Calculated properties

* MnGe4Se5(110) (space group I4), d_slab = 12.3 Å: PBEsol mean distance to the nearest neighbour 2.586 Å, distance between the film's outermost nuclei 10.80 Å, shortest distance between two atoms 2.524 Å
* Sc3PdNi2 intermetallic (space group P4/mmm), (110) surface plane, d_slab = 9.0 Å: r2SCAN mean distance to the nearest neighbour 2.610 Å, distance between the film's outermost nuclei 6.889 Å, shortest distance between two atoms 2.490 Å
* Sc3In2Te6 (space group C2/m), (110) surface, 17.8 Å film: r2SCAN mean distance to the nearest neighbour 2.905 Å, distance between the film's outermost nuclei 17.30 Å, shortest distance between two atoms 2.773 Å
* CoTeO3(001) (space group Pnma), d_slab = 5.3 Å: HSE06 (remark: not the ground state) mean distance to the nearest neighbour 1.890 Å, distance between the film's outermost nuclei 4.444 Å, shortest distance between two atoms 1.872 Å
* SrMgGe (space group Pnma), (001) surface, 4.2 Å film: HSE06 mean distance to the nearest neighbour 2.822 Å, distance between the film's outermost nuclei 3.081 Å, shortest distance between two atoms 2.693 Å
* HfTi2Zn3 intermetallic (space group P4/mmm), (110) surface plane, d_slab = 8.9 Å: r2SCAN mean distance to the nearest neighbour 2.715 Å, distance between the film's outermost nuclei 6.899 Å, shortest distance between two atoms 2.683 Å
* LaYPdCu intermetallic (space group F-43m), (110) surface plane, d_slab = 7.5 Å: r2SCAN mean distance to the nearest neighbour 2.943 Å, distance between the film's outermost nuclei 5.303 Å, shortest distance between two atoms 2.819 Å
* beta-U2N3(0001), d_slab = 17.0 Å: PBEsol mean distance to the nearest neighbour 2.271 Å, distance between the film's outermost nuclei 15.36 Å, shortest distance between two atoms 2.213 Å
* ZrTi3Nb3 (space group P21/m), (110) surface, 7.7 Å film: r2SCAN mean distance to the nearest neighbour 2.664 Å, distance between the film's outermost nuclei 6.860 Å, shortest distance between two atoms 2.461 Å
* Ge6TeSe5 (space group Cm), (010) surface, 17.8 Å film: r2SCAN mean distance to the nearest neighbour 2.547 Å, distance between the film's outermost nuclei 15.82 Å, shortest distance between two atoms 2.390 Å
* barium strontium oxide (BaSr5O6) (space group C2/m), (010) surface plane, d_slab = 16.5 Å: HSE06 mean distance to the nearest neighbour 2.480 Å, distance between the film's outermost nuclei 14.62 Å, shortest distance between two atoms 2.414 Å
* In3Al2AsSb4(100) (space group C2), d_slab = 14.9 Å: HSE06 mean distance to the nearest neighbour 2.660 Å, distance between the film's outermost nuclei 13.72 Å, shortest distance between two atoms 2.482 Å
* ScAu2Zn2Ga intermetallic (space group P-3m1), (10-10) surface plane, d_slab = 11.6 Å: r2SCAN mean distance to the nearest neighbour 2.645 Å, distance between the film's outermost nuclei 10.34 Å, shortest distance between two atoms 2.561 Å
* In3Al2P4As(010) (space group Imm2), d_slab = 8.1 Å: PBEsol mean distance to the nearest neighbour 2.437 Å, distance between the film's outermost nuclei 6.763 Å, shortest distance between two atoms 2.338 Å
* potassium iron arsenide (KFeAs) (space group P4/nmm), (100) surface plane, d_slab = 9.6 Å: PBEsol mean distance to the nearest neighbour 2.593 Å, distance between the film's outermost nuclei 8.703 Å, shortest distance between two atoms 2.253 Å
* TaRu3Ge2 (space group P4/mmm), (110) surface, 8.5 Å film: r2SCAN mean distance to the nearest neighbour 2.582 Å, distance between the film's outermost nuclei 6.805 Å, shortest distance between two atoms 2.497 Å